Computed values

Compound  Space group  Case  Method  Remark  Result
Cr3Ir  Pm-3n  Pb substituting for Ir, 1 in 8  HSE06  -  average DOS within approximately ±0.4 eV of the Fermi level 0.878 states/eV per atom
SrPd<sub>2</sub>Si<sub>2</sub> (100)  I4/mmm  t<sub>film</sub> = 8.5 Å  HSE06  -  E<sub>vac</sub> − E<sub>F</sub> 3.75 eV
K<sub>2</sub>TaSnO<sub>6</sub>  Fm-3m  Sb<sub>Sn</sub>, 1 out of 4  r2SCAN  -  substitution energy -1.21 eV
WMo<sub>3</sub>Cu<sub>2</sub>Al<sub>10</sub>  Cmmm  -  r2SCAN  -  average DOS within approximately ±0.4 eV of the Fermi level 0.130 states/eV per atom
HfSnS<sub>2</sub>Se<sub>2</sub>  C2/m  Br<sub>S</sub> (next to 3 Sn), 1 out of 8  mBEEF  doubtful: it includes the strain energy of another functional's geometry  substitution energy 0.06 eV
La<sub>6</sub>CN<sub>2</sub> (110)  P-1  t<sub>film</sub> = 9.2 Å  HSE06  -  average DOS within approximately ±0.2 eV of the Fermi level 0.716 states/eV per atom
Hf<sub>2</sub>ZrRhAu<sub>2</sub>Al<sub>3</sub> (010)  Amm2  t<sub>film</sub> = 17.4 Å  r2SCAN  -  E<sub>surf</sub> 2.03 J m⁻²
Ta<sub>4</sub>AlGe  I422  neutral Va<sub>Ta</sub>, 24 atoms/cell  r²SCAN+SOC  -  average DOS within approximately ±0.4 eV of the Fermi level 0.535 states/eV per atom
ZrRu<sub>2</sub>Si<sub>2</sub>  I4/mmm  neutral Va<sub>Ru</sub>, relative to the pure elements, supercell of 25 atoms  r²SCAN+D3(BJ)-ATM  doubtful: it includes the strain energy of another functional's geometry  formation enthalpy 2.35 eV
WMoPt4  -  (110) film, about 8 Å thick, with V for the outermost Mo  r2SCAN  -  E<sub>vac</sub> − E<sub>F</sub> 5.04 eV
potassium triniobate (KNb<sub>3</sub>O<sub>8</sub>)  Cmcm  S<sub>O</sub> (site 4 of 5), 3.12% S doping  HSE06  -  a 3.770 Å; cell length b 21.53 Å; c-axis lattice parameter 9.134 Å; mean distance between the dopant and the closest atom 2.190 Å; ΔV/V (per-atom volumes) 1.712 %
SrCo<sub>4</sub>RhP<sub>2</sub>  Immm  -  r2SCAN  -  ΔE<sub>f</sub> -0.39 eV per atom
Ta4Ru  I4/m  (100) surface, 3.6 Å film  r2SCAN  -  average nearest-neighbor distance ⟨d<sub>NN</sub>⟩ 2.650 Å; height difference between the highest and lowest nuclei in the film 2.237 Å; minimum distance between any two atoms 2.605 Å
Lu<sub>5</sub>Ir<sub>2</sub> (001)  C2/c  t<sub>film</sub> = 3.5 Å  r2SCAN  -  average nearest-neighbor distance ⟨d<sub>NN</sub>⟩ 2.651 Å; height difference between the highest and lowest nuclei in the film 3.163 Å; minimum distance between any two atoms 2.610 Å
LaAuAs (11-20)  P3m1  t<sub>film</sub> = 4.4 Å  PBEsol  doubtful  average DOS within approximately ±0.2 eV of the Fermi level 0.670 states/eV per atom
chalcopyrite cadmium germanium diarsenide  I-42d  Sb<sub>Ge</sub>, 1 out of 10  PBEsol  -  calculated HOMO-LUMO energy gap ΔE<sub>HL</sub> 0.000 eV
La3Ni  Pnma  (100) surface, 3.5 Å film  AM05  -  average DOS within approximately ±0.2 eV of the Fermi level 2.214 states/eV per atom
KLiHgF<sub>6</sub>  P312  -  vdW-DF-cx  -  incompressibility 24 GPa
Pd<sub>6</sub>AuSn  P-6m2  -  r2SCAN  -  volume per atom 15.8 Å3/atom
Cu<sub>2</sub>InO<sub>4</sub>  I4<sub>1</sub>/a  -  PBEsol  -  average DOS within approximately ±0.4 eV of the Fermi level 0.460 states/eV per atom; DOS spin polarization near E<sub>F</sub> 10.35 %; highest spin magnetic moment among all atomic sites 0.099 Bohr magnetons
La2Se3  R-3c  P substituting for Se, 8.33% P  r2SCAN  -  calculated HOMO-LUMO energy gap ΔE<sub>HL</sub> 0.822 eV
ThPtIn  P-62m  -  N12  -  calculated E<sub>g</sub> 0.00 eV
MgGdAg (10-10)  P-62m  t<sub>film</sub> = 6.6 Å  PBEsol  not the ground state; doubtful: the cell's symmetry or starting geometry may have kept it from a lower structure  magnetic moment 2.52 μB per atom
Fe<sub>2</sub>Co<sub>2</sub>Pt  R3m  neutral Va<sub>Fe</sub> (next to 6 Co and 6 Fe), relative to the pure elements, supercell of 35 atoms  PET-OMat-S (machine-learned potential)  -  formation enthalpy 1.80 eV
Sc4CuAuAg6  I4mm  -  PBEsol  -  volume per atom 17.6 Å3/atom
TiNbCAs (11-20)  P-3m1  t<sub>film</sub> = 6.5 Å  optB88-vdW  doubtful: it includes the strain energy of another functional's geometry  E<sub>surf</sub> 2.40 J m⁻²
ZrGeSSe<sub>3</sub>  Cmc2<sub>1</sub>  -  rev-vdW-DF2  doubtful: it includes the strain energy of another functional's geometry  ΔE<sub>f</sub> -0.86 eV per atom
MnRu<sub>2</sub>As (110)  Fm-3m  t<sub>film</sub> = 8.4 Å  PET-OMat-S (machine-learned potential)  -  E<sub>surf</sub> 1.29 J m⁻²
La<sub>3</sub>Ga<sub>3</sub>Al  P-1  neutral Al<sub>La</sub> (next to 2 Al, 6 Ga and 4 La), relative to the pure elements, supercell of 28 atoms  PBEsol  -  formation enthalpy 1.38 eV
HfCrP  P-62m  -  PBEsol+DMFT  -  long-time d-shell moment in the paramagnet (maximum over sites) 0.347 Bohr magnetons; maximum short-time (τ = 0) d-shell moment 1.927 Bohr magnetons; mass enhancement m*/m 1.329
chalcopyrite CuBSe2  I-42d  Pt substituting for Cu, 1 in 10  r2SCAN  -  substitution energy 1.42 eV
CaNb<sub>3</sub>O<sub>6</sub>  Immm  Se<sub>O</sub> (site 3 of 3), 1 out of 24  r2SCAN  -  substitution energy 5.08 eV